compound & space group & method & remark & formation energy [eV per atom] \\
\hline
Ag$_4$Hg$_2$SiGeS$_2$Te$_6$ & Cm & HSE06 & - & -0.2 \\
Zr$_2$VN$_2$ & C2/m & LDA & doubtful: it includes the strain energy of another functional's geometry & -1.9 \\
BaCaAg$_2$As$_2$ & P$\bar{3}$m1 & PET-OMAD-S (machine-learned potential) & - & -0.8 \\
Zr$_6$Ni$_2$Li$_3$CuAl$_6$ & P$\bar{6}$ & r²SCAN & - & -0.4 \\
NbWSi$_2$C$_4$ & P3m1 & vdW-DF2 & doubtful: it includes the strain energy of another functional's geometry & 0.1 \\
Zr$_3$Ti$_3$Sn$_2$Si & P$\bar{6}$2m & HSE06 & - & -0.7 \\
BaEuH$_2$Cl$_2$ & Imma & PET-OMat-S (machine-learned potential) & - & -1.6 \\
Na$_5$LiO$_6$ & R32 & HSE06 & - & -1.1 \\